{"formula": "low-cristobalite SiO₂(101) (single-silanol coverage: 4.9 nm⁻²)", "case": "band of the bend of OH bonded to Hf (one mode per cell) at the reacting site after the step Hf-O-H* + SiH(NMe2)3 → Hf-O-SiH(NMe2)2* + HNMe2 (earlier: HfCl4 binds at O-H and loses Cl as HCl, then H2O replaces the grafted group's Cl with OH, releasing HCl (three times)), cell covering 1.6 square nanometres", "xc": "r²SCAN+rVV10", "remark": "the product may have lower forms; less sure, as it couples to atoms that were held", "relative contribution of the named vibration to the band [%]": 55}
{"formula": "β-Si₃N₄(101̄0) with NH₂ and NH coverages of 4.5 and 4.5 nm⁻²", "case": "band of the Hf-N stretch of N bonded to two C and Hf (mixed with the rock of CH3 bonded to N; 2 modes per cell) at the reacting site after the step N-H* + Hf(NMe2)4 → N-Hf(NMe2)3* + HNMe2, cell covering 1.3 square nanometres", "xc": "r²SCAN+rVV10", "remark": "the product may have lower forms; less sure, as it couples to atoms that were held", "relative contribution of the named vibration to the band [%]": 38}